First-principles data

Within r2SCAN, ScTaCoRu (F4̄3m) is found to have a spectral reflectance R(λ) at 450 nm of 52 %, a spectral reflectance R(λ) at 550 nm of 51 %, a spectral reflectance R(λ) at 633 nm of 50 % and a spectral reflectance R(λ) at 650 nm of 50 %. SrCaPdSi₃ (Fmmm) was studied in r2SCAN, where its spectral reflectance R(λ) at 450 nm equals 37 %, its spectral reflectance R(λ) at 550 nm equals 36 %, its spectral reflectance R(λ) at 633 nm equals 41 % and its spectral reflectance R(λ) at 650 nm equals 41 %. Within r2SCAN, La₂Rh₂Ga (C2/c) is found to have a spectral reflectance R(λ) at 450 nm of 51 %, a spectral reflectance R(λ) at 550 nm of 50 %, a spectral reflectance R(λ) at 633 nm of 53 % and a spectral reflectance R(λ) at 650 nm of 54 %. Within r2SCAN+rVV10, Ra₄TeI₅ (Immm) is found to have a spectral reflectance R(λ) at 450 nm of 11 %, a spectral reflectance R(λ) at 550 nm of 8 %, a spectral reflectance R(λ) at 633 nm of 6 % and a spectral reflectance R(λ) at 650 nm of 6 %. WFeB₄ (P6̄m2) was studied in r2SCAN, where its spectral reflectance R(λ) at 450 nm equals 47 %, its spectral reflectance R(λ) at 550 nm equals 47 %, its spectral reflectance R(λ) at 633 nm equals 50 % and its spectral reflectance R(λ) at 650 nm equals 50 %. In₃Te (Pmmn) was studied in r2SCAN+rVV10, where its spectral reflectance R(λ) at 450 nm equals 72 %, its spectral reflectance R(λ) at 550 nm equals 70 %, its spectral reflectance R(λ) at 633 nm equals 69 % and its spectral reflectance R(λ) at 650 nm equals 69 %. Ca₃AgAu₂ (Cmmm) was studied in r2SCAN, where its spectral reflectance R(λ) at 450 nm equals 45 %, its spectral reflectance R(λ) at 550 nm equals 55 %, its spectral reflectance R(λ) at 633 nm equals 58 % and its spectral reflectance R(λ) at 650 nm equals 58 %. Within r2SCAN, La₂PdZn₄Al₃ (P4̄m2) is found to have a spectral reflectance R(λ) at 450 nm of 53 %, a spectral reflectance R(λ) at 550 nm of 58 %, a spectral reflectance R(λ) at 633 nm of 60 % and a spectral reflectance R(λ) at 650 nm of 60 %. Zr₂TaPd (P4/mmm) was studied in r2SCAN, where its spectral reflectance R(λ) at 450 nm equals 51 %, its spectral reflectance R(λ) at 550 nm equals 66 %, its spectral reflectance R(λ) at 633 nm equals 63 % and its spectral reflectance R(λ) at 650 nm equals 64 %. Within r2SCAN, Cs3NaPb2F9 (P-3m1) is found to have a spectral reflectance R(λ) at 450 nm of 6 %, a spectral reflectance R(λ) at 550 nm of 4 %, a spectral reflectance R(λ) at 633 nm of 7 % and a spectral reflectance R(λ) at 650 nm of 8 %. Within r2SCAN, Cu₆Zn₆In (Immm) is found to have a spectral reflectance R(λ) at 450 nm of 76 %, a spectral reflectance R(λ) at 550 nm of 80 %, a spectral reflectance R(λ) at 633 nm of 80 % and a spectral reflectance R(λ) at 650 nm of 80 %. Within r2SCAN, Ni₇GaSi₂ (I4/mmm) is found to have a spectral reflectance R(λ) at 450 nm of 50 %, a spectral reflectance R(λ) at 550 nm of 60 %, a spectral reflectance R(λ) at 633 nm of 64 % and a spectral reflectance R(λ) at 650 nm of 65 %. Within r2SCAN, Ru₃Ir (Pmm2) is found to have a spectral reflectance R(λ) at 450 nm of 73 %, a spectral reflectance R(λ) at 550 nm of 70 %, a spectral reflectance R(λ) at 633 nm of 67 % and a spectral reflectance R(λ) at 650 nm of 66 %. Within r2SCAN, Sc₃RuCu₂ (Cmmm) is found to have a spectral reflectance R(λ) at 450 nm of 43 %, a spectral reflectance R(λ) at 550 nm of 43 %, a spectral reflectance R(λ) at 633 nm of 42 % and a spectral reflectance R(λ) at 650 nm of 43 %. Within r2SCAN, ordered Zr₁.₅Ti₀.₅Cu (P4/mmm) is found to have a spectral reflectance R(λ) at 450 nm of 50 %, a spectral reflectance R(λ) at 550 nm of 56 %, a spectral reflectance R(λ) at 633 nm of 60 % and a spectral reflectance R(λ) at 650 nm of 61 %. Within r2SCAN, Al₈Si (I4/mmm) is found to have a spectral reflectance R(λ) at 450 nm of 90 %, a spectral reflectance R(λ) at 550 nm of 88 %, a spectral reflectance R(λ) at 633 nm of 86 % and a spectral reflectance R(λ) at 650 nm of 85 %. Within r2SCAN, RhGa₅ (I4/mcm) is found to have a spectral reflectance R(λ) at 450 nm of 61 %, a spectral reflectance R(λ) at 550 nm of 59 %, a spectral reflectance R(λ) at 633 nm of 56 % and a spectral reflectance R(λ) at 650 nm of 55 %. Y₄AgAu₂ (R3̄m) was studied in r2SCAN, where its spectral reflectance R(λ) at 450 nm equals 30 %, its spectral reflectance R(λ) at 550 nm equals 43 %, its spectral reflectance R(λ) at 633 nm equals 57 % and its spectral reflectance R(λ) at 650 nm equals 59 %. Sc₄AlN₃ (P6₃/mmc) was studied in r2SCAN, where its spectral reflectance R(λ) at 450 nm equals 29 %, its spectral reflectance R(λ) at 550 nm equals 31 %, its spectral reflectance R(λ) at 633 nm equals 37 % and its spectral reflectance R(λ) at 650 nm equals 37 %. Mg₄RhCu (P4/mmm) was studied in r2SCAN, where its spectral reflectance R(λ) at 450 nm equals 64 %, its spectral reflectance R(λ) at 550 nm equals 62 %, its spectral reflectance R(λ) at 633 nm equals 63 % and its spectral reflectance R(λ) at 650 nm equals 65 %. Within r2SCAN, C14 PuOs₂ is found to have a spectral reflectance R(λ) at 450 nm of 59 %, a spectral reflectance R(λ) at 550 nm of 61 %, a spectral reflectance R(λ) at 633 nm of 63 % and a spectral reflectance R(λ) at 650 nm of 63 %. Within r2SCAN+rVV10, CuInPoSe (I212121) is found to have a spectral reflectance R(λ) at 450 nm of 30 %, a spectral reflectance R(λ) at 550 nm of 31 %, a spectral reflectance R(λ) at 633 nm of 33 % and a spectral reflectance R(λ) at 650 nm of 34 %. ZrRhIrSn (F4̄3m) was studied in r2SCAN, where its spectral reflectance R(λ) at 450 nm equals 47 %, its spectral reflectance R(λ) at 550 nm equals 42 %, its spectral reflectance R(λ) at 633 nm equals 43 % and its spectral reflectance R(λ) at 650 nm equals 42 %. CrB-type niobium monoboride (Cmcm) was studied in r2SCAN, where its spectral reflectance R(λ) at 450 nm equals 43 %, its spectral reflectance R(λ) at 550 nm equals 51 %, its spectral reflectance R(λ) at 633 nm equals 56 % and its spectral reflectance R(λ) at 650 nm equals 56 %. CuNi₂Te₄ (Fd3̄m) was studied in r2SCAN, where its spectral reflectance R(λ) at 450 nm equals 50 %, its spectral reflectance R(λ) at 550 nm equals 53 %, its spectral reflectance R(λ) at 633 nm equals 50 % and its spectral reflectance R(λ) at 650 nm equals 50 %. Within r2SCAN, LaScTaIr2 (I-4m2) is found to have a spectral reflectance R(λ) at 450 nm of 43 %, a spectral reflectance R(λ) at 550 nm of 50 %, a spectral reflectance R(λ) at 633 nm of 56 % and a spectral reflectance R(λ) at 650 nm of 55 %. SrPd₄Ga₈ (I4/mmm) was studied in r2SCAN, where its spectral reflectance R(λ) at 450 nm equals 62 %, its spectral reflectance R(λ) at 550 nm equals 63 %, its spectral reflectance R(λ) at 633 nm equals 62 % and its spectral reflectance R(λ) at 650 nm equals 61 %. Sc₂PdAl₃ (R3̄m) was studied in r2SCAN, where its spectral reflectance R(λ) at 450 nm equals 44 %, its spectral reflectance R(λ) at 550 nm equals 55 %, its spectral reflectance R(λ) at 633 nm equals 58 % and its spectral reflectance R(λ) at 650 nm equals 60 %. Ag₃Au₂Ga₃ (Cmcm) was studied in r2SCAN, where its spectral reflectance R(λ) at 450 nm equals 68 %, its spectral reflectance R(λ) at 550 nm equals 73 %, its spectral reflectance R(λ) at 633 nm equals 76 % and its spectral reflectance R(λ) at 650 nm equals 75 %. Within r2SCAN, HfZrRu (I4mm) is found to have a spectral reflectance R(λ) at 450 nm of 56 %, a spectral reflectance R(λ) at 550 nm of 53 %, a spectral reflectance R(λ) at 633 nm of 50 % and a spectral reflectance R(λ) at 650 nm of 50 %. Within r2SCAN, BaCaCu2P2 (P-3m1) is found to have a spectral reflectance R(λ) at 450 nm of 41 %, a spectral reflectance R(λ) at 550 nm of 40 %, a spectral reflectance R(λ) at 633 nm of 38 % and a spectral reflectance R(λ) at 650 nm of 38 %. Within r2SCAN, BaMgPd₂Zn₂ (P3̄m1) is found to have a spectral reflectance R(λ) at 450 nm of 52 %, a spectral reflectance R(λ) at 550 nm of 68 %, a spectral reflectance R(λ) at 633 nm of 74 % and a spectral reflectance R(λ) at 650 nm of 74 %.